First-principles data

[DFT (r2SCAN)] low quartz (silicon dioxide), nearest-neighbor P_Si–O_i pair, charge +1, C1 symmetry, atom: the defect's P, with 4 O as neighbours: single-atom spring constant k_max along the stiffest direction with all other atoms clamped = 73.1 eV/Å², on-site force constant along the intermediate principal axis (all other atoms fixed) = 70.7 eV/Å², lowest eigenvalue of the single-atom Hessian (all other atoms frozen) = 54.4 eV/Å²
[r2SCAN+rVV10] ZrO2:Pb (Pca2₁, 6.25% cation-site substitution, 3.12% of O sites vacant for charge balance), fully relaxed, one Zr30Pb2O62 SQS, uniform shift-across (SA) switching path through Pbcm, O passing through the cation planes (remark: this method missed its lab check; real films switch at far lower fields): ideal coercive field from the steepest point of the switching energy profile, forward = 13.0 MV/cm, ideal coercive field from the steepest point of the switching energy profile, backward = 13.0 MV/cm
[harmonic transition-state theory on RPBE//rev-vdW-DF2] the reaction SiClN(CH3)2* → SiN(CH3)2* + Cl* on Si-terminated tetragonal WSi2(112): 200 °C forward rate constant, log10(k/s⁻¹) = 8.6, 300 °C forward rate constant, log10(k/s⁻¹) = 9.3, 400 °C forward rate constant, log10(k/s⁻¹) = 9.8, common logarithm of the rate constant of the back reaction in s⁻¹ per site, at 300 °C and unit coverages = 6.2
[r2SCAN+rVV10] PCl3 adsorbed on the clean RuAl(110) surface, molecular adsorption, coverage 1.00 nm⁻² (remark: at best metastable, as a reacted form is lower in r2SCAN+rVV10): Bader net charge on the adsorbed molecule or its fragments = -0.27 e, work function change upon adsorption = 0.14 eV
[r2SCAN+rVV10] zb-Al0.67Sc0.33N with 18.8% of the cations replaced by Ca and 6.25% of the N sites left vacant for charge compensation, fully relaxed, single Al23Sc16Ca9N45 SQS: Al effective coordination number = 3.7, average bond distance of Al to its bonded neighbors = 1.897 Å, Sc effective coordination number = 3.8, average bond distance of Sc to its bonded neighbors = 2.084 Å, Ca effective coordination number = 3.3, average bond distance of Ca to its bonded neighbors = 2.311 Å
[DD-RSH-CAM] cubic yttrium(III) oxide in Ia-3, No. 206, point defect Zn_Y, Wyckoff 24d, CN = 6 (O), d_avg = 2.28 Å (remark: a further charge may be stable; this method missed its lab check): upper limit of the stable charge-state range = 2 e
[r2SCAN+rVV10] bare Ru(0001) surface, inhibitor layer of 1,2,4-triazole (bound by triazole → C2H3N3*), surface cell area 1.57 nm², 0.6 molecules nm⁻²: θ_vdW = 0.17, diameter of the largest gap in the layer = 9.6 Å, mean thickness of the molecular layer, from the surface to each molecule's top atom = 3.6 Å
[scalar-relativistic CCSD(T)] isolated neutral S–Hg diatomic system, lowest-energy electronic solution found, vs. two non-interacting atoms (remark: not checked against measurements; less sure, as one determinant describes the pair poorly): pair potential V(r) at r = 0.6 Å = 1027.0 eV
[r2SCAN+rVV10] bare NiAl(110), C atom (in CO; bonded to O, and to Ni of the surface) of reacted Cr(CO)6 (split into C5CrO5 (on Al and Ni) and CO (on Ni)), coverage 1.08 per nm² (remark: other products may be lower): C-O bond distance = 1.15 Å, r(C_ads–Ni_surf) = 1.75 Å, vertical offset Δz from the highest non-H atom of the pre-adsorption surface = 1.7 Å
[RPBE//r2SCAN+rVV10] Mo(110), with half a layer of O in threefold hollows (2×1), after adsorbing 3.6 F per nm², 1.12 nm² cell (remark: r2SCAN+rVV10 missed its lab check on level shifts): surface work function = 5.41 eV, work function change relative to the unmodified surface = 0.52 eV
[DFT (LDA)] antipolar orthorhombic (Pbca) Hf0.5Zr0.5O2 with Gd on 6.25% of the cation sites and compensating vacancies on 1.56% of the O sites, clamped to the polar phase's (111) plane at +3% biaxial strain, in its own lowest orientation, one quasi-random Hf15Zr15Gd2O63 cell (remark: not checked against measurements): relative energy with respect to the ferroelectric Pca2_1 film = -13.0 meV per formula unit
[r2SCAN-D4//ωB97X-D3(BJ)] reaction SnH2F2(g) → SnHF2(g) + H(g) (remark: not checked against measurements): bond cleavage energy at 0 K = 2.93 eV